Crystal	Space group	System	Theory	Remark	Result
C16H22Br6F2N2Sn	P-1, No. 2	-	rVV10	-	bulk modulus B 13 GPa
Mo1 Nb1 W3	Fmm2, No. 42	under uniaxial strain of +3% in the [010] direction, other dimensions fixed	r²SCAN	doubtful	E(ε) − E(0) 17.96 meV/atom
Cd2 Mn2 S1 Se3	P1, No. 1	-	TPSS	doubtful: it includes the strain energy of another functional's geometry	formation energy from the elements -0.5 eV atom⁻¹
Ga1 Hf2 N1	R-3m, No. 166	under uniaxial strain of -1.5% in the [11-20] direction, other dimensions fixed	optB88-vdW	-	density of states N(E) averaged over approximately E_F ± 0.2 eV 0.339 states/eV per atom; mean magnitude of the group velocity on the Fermi surface 5.197 10⁵ m/s
O7 P4 Se1	P-1, No. 2	at p = 8 GPa	r2SCAN+D3(BJ)	-	atomic volume 12 Å³/atom
Bi1 Br2 Ca8 P1 Te4	C222, No. 21	-	r²SCAN	-	CBM effective mass 0.38 m₀
Co1 Si1 Zr1	Pnma, No. 62	(100) plane strained biaxially by -1.5%	r²SCAN	-	density of states N(E) averaged over approximately E_F ± 0.4 eV 0.639 states/eV per atom; E(ε) − E(0) 7.556 meV/atom; half-trace of the in-plane stress tensor (compression negative) -5.645 GPa
Br2 I4 K2 Nb1	I4/mmm, No. 139	-	vdW-DF3-opt2	-	density of states N(E) averaged over approximately E_F ± 0.2 eV 0.878 states/eV per atom
InGa2Al2P5	I-4m2	-3% biaxial strain in the (001) plane	GGA-PBEsol	-	E(ε) − E(0) 15.78 meV/atom; half-trace of the in-plane stress tensor (compression negative) -4.051 GPa
PrAuAl3	I4mm	-	TM	-	formation energy from the elements -0.6 eV atom⁻¹
Mn3 S2 Sn2	R-3m, No. 166	-	SCAN	doubtful: it relaxed to a cell whose proportions differ from the given one's by over 8%	formation energy from the elements -0.4 eV atom⁻¹
C14H8Se2	P21/c	-1% biaxial strain in the (100) plane	LDA	-	hole effective mass m_h* harmonically averaged over directions 3.925 m₀
Be1 Ge2 Mg1 P4	I-4, No. 82	-	GGA-PBEsol	doubtful	CBM effective mass 0.40 m₀
D022 vanadium trialuminide	-	under +2.4% shear between [100] and [001]	optB88-vdW	-	589 nm reflectivity 55.13 %; n(589 nm) 5.247; k (589 nm) 2.784; n(193 nm) 0.839; k (193 nm) 3.116
B20 PtAl	P213	+1% uniaxial strain along [110]	HSEsol	-	density of states N(E) averaged over approximately E_F ± 0.2 eV 0.149 states/eV per atom; E(ε) − E(0) 0.991 meV/atom; tension-positive uniaxial stress 2.289 GPa
Ni5In3	Cmmm	-1.6% biaxial strain in the (010) plane	HSE	-	E(ε) − E(0) 4.076 meV/atom; half-trace of the in-plane stress tensor (compression negative) -3.090 GPa
Co3Rh5	P4/mmm	-	GGA-PBEsol	-	density of states N(E) averaged over approximately E_F ± 0.2 eV 1.543 states/eV per atom; near-E_F spin polarization 0.57 %; largest atomic spin magnetic moment 1.431 μB
Ag3 N1 O3 Se1	R3c, No. 161	+0.5% uniaxial deformation along [1-100]	HSE	-	computed VBM–CBM gap 1.8 eV
Al1 Ga1 N3 Sc1	P3m1, No. 156	-	r2SCAN+rVV10	-	atomic volume 10 Å³/atom
Cl2 Cr1 O2 Tl1	Pmm2, No. 25	ferromagnetic (010) sheets with alternating magnetization	r2SCAN+rVV10	-	largest atomic spin magnetic moment 2.587 μB; energy relative to the FM-initialized state 19.15 meV per Cr atom
Mg2 Pb1 S3	P3m1, No. 156	-	LDA	-	atomic volume 25 Å³/atom
Fe1 Ga2 Ir3	P4/mmm, No. 123	ε_biax = +2% in the (110) plane, all other strains zero	PBEsol+DMFT	-	largest long-lived d-shell local moment in the paramagnetic state 2.915 μB; maximum instantaneous local moment of a d shell 3.055 μB
Co4 Fe4 Ni1 Pt1	Amm2, No. 38	-4.5% uniaxial deformation along [001]	SevenNet-l3i5 (machine-learned potential)	-	E(ε) − E(0) 7.693 meV/atom; tension-positive uniaxial stress -4.604 GPa
As1 Hf1 Sb1 Zr1	P6_3mc, No. 186	-	GGA-PBEsol	-	density of states N(E) averaged over approximately E_F ± 0.4 eV 0.282 states/eV per atom; ΔE relative to the P-6m2 configuration -0.876 meV/atom
Ag1 H6 Ir1 Li2	P-3m1, No. 164	(0001) plane strained biaxially by +0.5%	vdW-DF2	-	atomic volume 12 Å³/atom
BaPb2GaO4F	I4/mcm	-	SevenNet-l3i5+D3(BJ) (machine-learned potential)	without LO-TO splitting	maximum zone-center phonon frequency (no LO-TO splitting) 596 1/cm
Al8 Au1	I4/mmm, No. 139	(100) plane strained biaxially by -1.5%	r²SCAN	-	lattice parameter c 3.917 Å; density 4.881 g cm⁻³; mean NN distance 2.783 Å; shortest Al–neighbor distance in the first coordination shell 2.774 Å; largest Al–ligand distance in the first coordination shell 2.874 Å; strain along the (100) plane normal 1.054 %
Ba2 Co1 O2 S2 Zn1	P3m1, No. 156	-	HSE	-	formation energy from the elements -1.9 eV atom⁻¹
C5 Ta3 W2	R-3m, No. 166	-	PET-OMAD-S (machine-learned potential)	-	bulk modulus B 328 GPa
InSbGeTe4	-	sheet	HSE06@PBE	doubtful	E_vac − E_CBM 4.2 eV
Co3 Mo2 Ru1	R-3m, No. 166	-	TM	-	density of states N(E) averaged over approximately E_F ± 0.2 eV 1.095 states/eV per atom; near-E_F spin polarization -11.78 %; largest atomic spin magnetic moment 1.332 μB
Au4 Ca2 Ga1 Zn3	P-4m2, No. 115	-4.5% uniaxial deformation along [110]	GGA-PBEsol	-	atomic volume 19 Å³/atom